With r²SCAN+rVV10, we obtain for KCuThS3 (Cmcm) a heat of formation of -1.69 eV per atom.

Calculations on LN-type zinc metatitanate with r²SCAN+rVV10 yield a heat of formation of -2.69 eV per atom. When ZnTiO3 (R-3) is measured, the formation enthalpy is -309.1 kcal/mol (298 K).

With r2SCAN, we obtain for Hf3Ti (P63/mmc) a heat of formation of 0.03 eV per atom.

Calculations on YTiNbO6 (Pna21) with r2SCAN yield a heat of formation of -3.41 eV per atom.

Calculations on tetragonal lead titanate (P4mm) with HSEsol yield a heat of formation of -2.45 eV per atom. When PbTiO3 (P4mm) is measured, the formation enthalpy is -1145.2 kJ/mol (tetragonal, 298 K).

Calculations on Cs2KSb (P63/mmc) with HSE06+D3 yield a heat of formation of -0.52 eV per atom.

With r²SCAN+rVV10, we obtain for GaAlTeSe (P63mc) a heat of formation of -0.60 eV per atom.

With r2SCAN, we obtain for ZrW2O8 (C2/m) a heat of formation of -2.66 eV per atom.

With r²SCAN+U, we obtain for Na2VO3 (Cmc21) a heat of formation of -2.28 eV per atom.

Calculations on ScTe3 (Cmcm) with PBEsol yield a heat of formation of -0.74 eV per atom.

With r2SCAN, we obtain for LiTi6C5O2 (R3m) a heat of formation of -1.53 eV per atom.

Calculations on Ag4Bi3 (Immm) with vdW-DF3-opt2 yield a heat of formation of 0.12 eV per atom.